Computed values

Calculations on one Li atom on free-standing monolayer 1H-MoS2 with one S vacancy in the top face, under 4% biaxial tensile strain (where it lands from above, in a periodic sheet of 80 atoms) with r²SCAN+rVV10 yield an absolute HOMO level on the vacuum scale, atom side of -5.42 eV and an E_LUMO vs. vacuum level on the side with the atom of -4.80 eV. Calculations on the reaction GaMe3 → GaMe2* + Me* (GaMe3 = trimethylgallium) on bare TiN(100) (1.16 nm² cell) with r²SCAN+rVV10 (remark: the saddle may be that of another motion) yield a dTS(Ga–C) of the bond cleaved in the reaction of 3.66 Å and a lower bound on the magnitude of the imaginary vibrational frequency at the transition state of 30 cm^-1. Calculations on the reaction Hf(NEtMe)4 → HfC12H32N4(H)* (in which the surface's O-H bond parts, with what it took from the surface in brackets; Hf(NEtMe)4 = tetrakis(ethylmethylamido)hafnium) at a full inhibitor layer of butanethiol (bound by BuSH + OH* → C4H9S* + H2O; 3.3 per nm²), less one molecule per cell, on a-HfO2 slab with 6.7 surface OH per nm² (1.19 nm² cell) with HSE06-D3(BJ)//r²SCAN+rVV10 (remark: not checked against measurements; from a constrained structure, not a true saddle; one patch of a glass that a learned potential made) yield a TS energy relative to separated reactants of -1.04 eV, an activation barrier relative to the adsorbed state of 0.20 eV and a transition-state destabilization by the inhibitor (positive if raised), inhibited minus uninhibited surface at their respective best sites of 0.71 eV. Calculations on a Zn atom (neighbours O at 1.92, 1.96, 1.97 and 2.08 Å; nearest metal In at 2.89 Å; 2.33 Å from the defect) at interstitial H (charge +1; as a hydroxyl; nearest metals Zn at 2.3 Å, Zn at 2.4 Å, Zn at 2.5 Å, Zn at 2.6 Å and In at 2.7 Å) in amorphous 1:1:4 indium-gallium-zinc oxide with LAK on r²SCAN geometries (remark: such values missed their lab check; a learned potential made the glass; the sign means little, as η is near 1) yield a nuclear quadrupole coupling constant C_Q of ⁶⁷Zn of -18.3 MHz and a quadrupolar asymmetry parameter ηQ of 0.92. Calculations on one CO2 molecule in methyl-terminated OSG (SiCOH) with Me/Si = 1.0 (Si22C22O33H66 cell) (at one cell's bottleneck, centred 1.48 Å from the nearest atom of the undisturbed glass, closest contact O to H 2.48 Å) with transition-state theory on r²SCAN+rVV10 (remark: not checked against measurements; the glass is a bond-switching model; uncertain by an order of magnitude or more; a real film may be far more permeable) yield a decadic logarithm of the gas permeability coefficient in mol·m⁻¹·s⁻¹·Pa⁻¹ for that cell at infinite dilution and 25 °C of -16.5, a decadic logarithm of the gas permeability coefficient in mol·m⁻¹·s⁻¹·Pa⁻¹ for that cell at infinite dilution and 200 °C of -16.0 and a decadic logarithm of the gas permeability coefficient in mol·m⁻¹·s⁻¹·Pa⁻¹ for that cell at infinite dilution and 400 °C of -15.7. Calculations on one NH3 molecule in amorphous SiO2 (at one cell's bottleneck, in a ring of 10 Si and 10 O atoms, centred 2.48 Å from the nearest atom of the undisturbed glass, closest contact H to O 2.11 Å, at the transition state) with r²SCAN+rVV10 (remark: a learned potential made the glass; a lower path may be missing) yield a 7th highest harmonic eigenfrequency of the guest with the glass immobilised of 470 cm^-1, a 8th highest harmonic eigenfrequency of the guest with the glass immobilised of 430 cm^-1, a 9th highest harmonic eigenfrequency of the guest with the glass immobilised of 330 cm^-1, a 10th highest harmonic eigenfrequency of the guest with the glass immobilised of 190 cm^-1 and a 11th highest harmonic eigenfrequency of the guest with the glass immobilised of 180 cm^-1. With ωB97M-V/SMD//B3LYP-D4 with no outer waters, we obtain for the water-solvated [TaF4(OH)(H2O)] complex (octahedral, singlet) a highest occupied orbital eigenvalue εH of -12.586 eV, a LUMO level (possibly a diffuse orbital) of 0.750 eV, a solvation energy ΔE_solv in implicit solvent of -86.1 kJ/mol and a net dipole moment of 2.38 D. Calculations on one Cr atom on substrate-free monolayer 1H-WSe2 with one vacant W site with HSE06+rVV10 on r²SCAN+rVV10 geometries (remark: the same calculation in r2SCAN+rVV10 missed its lab check) yield a binding strength at the deepest site, measured from the isolated atom (positive if bound) of 8.39 eV and an energy at the most stable site relative to an adatom on the pristine sheet of -7.64 eV. With LAK, we obtain for YGe3 [#63] (r2SCAN structure, axes c < a < b) a Sharvin conductance per unit area through the (001) plane of 0.557 ×10¹⁵ S/m², a Sharvin conductance per unit area through the (100) plane of 0.544 ×10¹⁵ S/m², a Sharvin conductance per unit area through the (010) plane of 0.226 ×10¹⁵ S/m², a Sharvin conductance per unit area through the (110) plane of 0.538 ×10¹⁵ S/m², a Sharvin conductance per unit area through the (101) plane of 0.521 ×10¹⁵ S/m² and a Sharvin conductance per unit area through the (011) plane of 0.550 ×10¹⁵ S/m². Calculations on an O atom (bonded to 1 In, 1 Ga and 1 Zn; 2.82 Å from the defect) at an O vacancy (charge +2; the missing O was bonded to 2 Ga and 1 Zn; nearest metals Zn at 1.8 Å, Ga at 2.2 Å, Ga at 2.3 Å, Zn at 2.9 Å and Zn at 3.4 Å) in InGaZnO4 in the amorphous state with LAK on r²SCAN geometries (remark: such values missed their lab check; a learned potential made the glass) yield a ¹⁷O quadrupolar coupling constant C_Q of 3.92 MHz. Calculations on monoclinic β-Ga2O3 (C2/m) with 2.5% of the Ga atoms replaced by Ce (9.5×10²⁰ cm⁻³) (periodic array of neutral dopants, site beside 6 O, at the undoped r2SCAN lattice, no spin-orbit coupling) with r²SCAN (remark: not checked against measurements; dopant states pin the Fermi level, so the carrier count is an estimate) yield a M_rms·V_cell for dopant scattering of electrons (q = 0.67 Å⁻¹, states 1.19 eV from Ec) of 26 eV Å³. Calculations on the reaction Mo((CH3)3CN)2(N(CH3)2)2* → Mo((CH3)3CN)(N(CH3)2)2* + (CH3)3CN* on Si-terminated Mo3Si(110) with optB88-vdW//rev-vdW-DF2 (remark: the same calculation in rev-vdW-DF2 missed its lab check; the barrier may be far too high, as the path may not begin at the reactant's lowest pose) yield an activation energy from the adsorbed reactant of 1.21 eV and a transition-state energy relative to the gas-phase reactant of -1.97 eV.